First-principles data

BiGaTeO₆ (P312, #149); HSE06; average volume per atom: 13 Å³ per atom
ZrIr2Ni (P4/mmm), Ag substituting for Ni, 1 in 8; PBEsol; substitutional energy: 1.0 eV
Ni₇Zn₃(100) slab (C2/m, #12), film 12.4 angstroms in thickness; HSE06 (remark: doubtful: the run may have ended in a false, metastable or unconverged electronic or spin state); workfunction: 4.2 eV
Pb4Sn4S2Te5Se (P2/m); r2SCAN; ΔEf: -0.4 eV atom⁻¹
monoclinic In₂Ge₂O₇, Cu replacing Ge, substitution level 1/6; PBEsol; substitutional energy: 6.2 eV
Cd₃SnSe₄ (I-42m, #121), Al replacing Sn, substitution level 1/4; PET-OMat-S (machine-learned potential); substitutional energy: -0.8 eV
eulytite (Bi₄Si₃O₁₂), Mg replacing Bi, substitution level 1/8; r2SCAN+D3(BJ); total spin moment ms of the cell: 1 Bohr magnetons; highest spin moment of any atom: 0.050 Bohr magnetons
Sc₃Hf₉Al₂₂Ga₂ (P1, #1), widely separated impurity pair; PBEsol; mean density of states in a window of roughly ±0.4 eV centred on EF: 0.368 states/eV per atom